When S₈TiVZr₂ (P3̄m1) is calculated with rev-vdW-DF2, the maximum local spin moment is 1.102 μ_B.
When TlCrO2Cl2 (Pmm2) is calculated with LDA, the maximum local spin moment is 2.948 μ_B.
We ran MS1 on MnS₂ (manganese disulphide) (P6₃mc) and found that its maximum local spin moment is 2.935 μ_B. Experimentally, MnS2 (pyrite, Pa-3) has an ordered moment of 5 μB (for Mn).
We ran HSEsol on the (001) surface of VAlF5 (Immm) (7.6 Å film) and found that its maximum local spin moment is 2.371 μ_B.
We ran r2SCAN on Cs2RuF2IBr3 (Fmm2) and found that its maximum local spin moment is 1.646 μ_B.
We ran rMS-RPBEl on a (010) slab of double perovskite Ca₂CoO₆Te (5.6 Å thick film) and found that its maximum local spin moment is 2.677 μ_B.
We ran HSE06 on a (112̄0) slab of NiO₃Pt (R3̄) (10.3 Å thick film) (remark: not the ground state) and found that its maximum local spin moment is 1.712 μ_B.
When GeMnS₄ (C2/m) is calculated with HSE06, the maximum local spin moment is 3.380 μ_B.